We ran r²SCAN on YPtZn (P-62m, hexagonal) and found that its intraband plasma frequency is 3.79 eV, its RMS Fermi velocity is 3.61 ×10⁵ m/s, its product of resistivity and mean free path is 14.1 ×10⁻¹⁶ Ω m², its lowest Drude plasma frequency is 3.14 eV, its maximum plasma frequency is 4.83 eV and its ρλ along the most favorable axis is 8.78 ×10⁻¹⁶ Ω m². We ran r²SCAN on LaAl4 (I4/mmm, tetragonal) and found that its intraband plasma frequency is 5.03 eV, its RMS Fermi velocity is 6.34 ×10⁵ m/s, its product of resistivity and mean free path is 13.6 ×10⁻¹⁶ Ω m², its lowest Drude plasma frequency is 4.89 eV, its maximum plasma frequency is 5.29 eV and its ρλ along the most favorable axis is 11.3 ×10⁻¹⁶ Ω m². We ran r²SCAN on Pt12Cu3Al (P4/mmm) and found that its intraband plasma frequency is 5.18 eV, its RMS Fermi velocity is 4.26 ×10⁵ m/s, its product of resistivity and mean free path is 8.75 ×10⁻¹⁶ Ω m², its lowest Drude plasma frequency is 4.98 eV, its maximum plasma frequency is 5.28 eV and its ρλ along the most favorable axis is 8.28 ×10⁻¹⁶ Ω m². We ran r²SCAN on Ti4Nb2Bi (C2, monoclinic) and found that its intraband plasma frequency is 1.53 eV, its RMS Fermi velocity is 1.30 ×10⁵ m/s, its product of resistivity and mean free path is 30.1 ×10⁻¹⁶ Ω m², its lowest Drude plasma frequency is 1.37 eV, its maximum plasma frequency is 1.72 eV and its ρλ along the most favorable axis is 24.7 ×10⁻¹⁶ Ω m². When Ba2Rh4Sb3As (P-4m2, tetragonal) is calculated with r²SCAN, the intraband plasma frequency is 3.78 eV, the RMS Fermi velocity is 4.82 ×10⁵ m/s, the product of resistivity and mean free path is 17.6 ×10⁻¹⁶ Ω m², the lowest Drude plasma frequency is 2.24 eV, the maximum plasma frequency is 4.35 eV and the ρλ along the most favorable axis is 13.2 ×10⁻¹⁶ Ω m². We ran r²SCAN on Ta2Co3Rh3 (Pmmm, orthorhombic) and found that its intraband plasma frequency is 3.92 eV, its RMS Fermi velocity is 3.83 ×10⁵ m/s, its product of resistivity and mean free path is 13.8 ×10⁻¹⁶ Ω m², its lowest Drude plasma frequency is 3.17 eV, its maximum plasma frequency is 4.27 eV and its ρλ along the most favorable axis is 11.4 ×10⁻¹⁶ Ω m². We ran r²SCAN on Sr2Mg3Rh2 (C2/m) and found that its intraband plasma frequency is 3.75 eV, its RMS Fermi velocity is 4.90 ×10⁵ m/s, its product of resistivity and mean free path is 18.3 ×10⁻¹⁶ Ω m², its lowest Drude plasma frequency is 3.33 eV, its maximum plasma frequency is 3.96 eV and its ρλ along the most favorable axis is 15.4 ×10⁻¹⁶ Ω m². We ran r2SCAN+rVV10 on Co2MnTe6 (C2/m, monoclinic) and found that its intraband plasma frequency is 2.90 eV, its RMS Fermi velocity is 4.84 ×10⁵ m/s, its product of resistivity and mean free path is 29.7 ×10⁻¹⁶ Ω m², its lowest Drude plasma frequency is 2.05 eV, its maximum plasma frequency is 3.91 eV and its ρλ along the most favorable axis is 16.6 ×10⁻¹⁶ Ω m². We ran r²SCAN on Fe2Al (Cmcm) and found that its intraband plasma frequency is 5.17 eV, its RMS Fermi velocity is 5.33 ×10⁵ m/s, its product of resistivity and mean free path is 11.7 ×10⁻¹⁶ Ω m², its lowest Drude plasma frequency is 4.88 eV, its maximum plasma frequency is 5.53 eV and its ρλ along the most favorable axis is 11.7 ×10⁻¹⁶ Ω m². When SrCu3 (Pmmn) is calculated with r²SCAN, the intraband plasma frequency is 5.08 eV, the RMS Fermi velocity is 7.35 ×10⁵ m/s, the product of resistivity and mean free path is 15.1 ×10⁻¹⁶ Ω m², the lowest Drude plasma frequency is 2.92 eV, the maximum plasma frequency is 6.26 eV and the ρλ along the most favorable axis is 11.0 ×10⁻¹⁶ Ω m². When Ca2TaIr3 (P6_3/mmc, hexagonal) is calculated with r²SCAN, the intraband plasma frequency is 3.97 eV, the RMS Fermi velocity is 4.83 ×10⁵ m/s, the product of resistivity and mean free path is 17.0 ×10⁻¹⁶ Ω m², the lowest Drude plasma frequency is 3.55 eV, the maximum plasma frequency is 4.71 eV and the ρλ along the most favorable axis is 12.7 ×10⁻¹⁶ Ω m². When ScCr6P4 (P-6m2, hexagonal) is calculated with r²SCAN, the intraband plasma frequency is 1.47 eV, the RMS Fermi velocity is 1.93 ×10⁵ m/s, the product of resistivity and mean free path is 51.0 ×10⁻¹⁶ Ω m², the lowest Drude plasma frequency is 1.24 eV, the maximum plasma frequency is 1.84 eV and the ρλ along the most favorable axis is 39.1 ×10⁻¹⁶ Ω m². We ran r²SCAN on Ru2ZrAl (P4/mmm) and found that its intraband plasma frequency is 5.11 eV, its RMS Fermi velocity is 5.79 ×10⁵ m/s, its product of resistivity and mean free path is 11.6 ×10⁻¹⁶ Ω m², its lowest Drude plasma frequency is 5.03 eV, its maximum plasma frequency is 5.15 eV and its ρλ along the most favorable axis is 9.99 ×10⁻¹⁶ Ω m². We ran r²SCAN on Y2NiRh4As3 (P-4m2) and found that its intraband plasma frequency is 2.61 eV, its RMS Fermi velocity is 2.94 ×10⁵ m/s, its product of resistivity and mean free path is 24.1 ×10⁻¹⁶ Ω m², its lowest Drude plasma frequency is 2.11 eV, its maximum plasma frequency is 2.83 eV and its ρλ along the most favorable axis is 21.1 ×10⁻¹⁶ Ω m². We ran r2SCAN+rVV10 on In7GaBi4 (C2/m, monoclinic) and found that its intraband plasma frequency is 4.95 eV, its RMS Fermi velocity is 8.53 ×10⁵ m/s, its product of resistivity and mean free path is 18.2 ×10⁻¹⁶ Ω m², its lowest Drude plasma frequency is 3.65 eV, its maximum plasma frequency is 6.16 eV and its ρλ along the most favorable axis is 12.7 ×10⁻¹⁶ Ω m². When Sc4MgC2S (P-6m2, hexagonal) is calculated with r²SCAN, the intraband plasma frequency is 3.11 eV, the RMS Fermi velocity is 4.73 ×10⁵ m/s, the product of resistivity and mean free path is 26.3 ×10⁻¹⁶ Ω m², the lowest Drude plasma frequency is 0.65 eV, the maximum plasma frequency is 3.78 eV and the ρλ along the most favorable axis is 17.9 ×10⁻¹⁶ Ω m².